First-principles data

PtPd2Tl (space group P4/mmm) by SOGGA → cell volume per atom 16 Å³/atom
ZrAuIn (space group P63mc) by PBEsol → bulk elastic modulus 113 GPa
HfTiPtS6 (space group P3m1), neutral point defect S(Pt), 36 atoms per supercell, pure elements as reference by r²SCAN+D3(BJ) → formation energy 2.8 eV
MoTlOI4 (space group C2) by HISS (remark: not the ground state) → calculated E_gap 1.3 eV
In2Ga3Al3N8 (space group R3m), point defect Cd(Al) (site 1 of 3), 16.7% Cd substitution by PBEsol+D3(BJ) (remark: doubtful: the moment doesn't fit the electron count, so bands are partly filled on this k-mesh) → total magnetization of the cell 0.526 μ_B, maximum spin magnetic moment on a single atom 0.257 μ_B
Zr4CoIrPt2Cu4Al4 (space group I-42m) by PBEsol → ΔH_f -0.6 eV per atom
YAgSe2 (space group P2_12_12_1), (0 0 1) facet, 20.4 Å slab by optB88-vdW → calculated E_gap 1.4 eV
In3GaPSb3 (space group P1), neutral point defect In(i), 32 atoms per supercell, pure elements as reference by PBEsol (remark: doubtful) → formation energy 1.6 eV
CdHg4SSe4 (space group I-4m2), (1 0 0) facet, 8.6 Å slab by HISS → electron affinity 4.5 eV
Sr2ZnPBi (space group Cmc2_1), (1 1 0) facet, 8.5 Å slab by r2SCAN → electron affinity 1.9 eV
Zr6CO2 (space group P-31m) by PBEsol → ΔH_f -1.5 eV per atom
SnAs, slab cut parallel to the (110) plane, thickness ≈ 12 Å by PBEsol → N(E) within ~0.2 eV of E_F 0.439 states/eV per atom